Calculated properties

Cu1 Mn1 (P4/mmm) by MS-PBEl -> computed band gap Eg 0.00 eV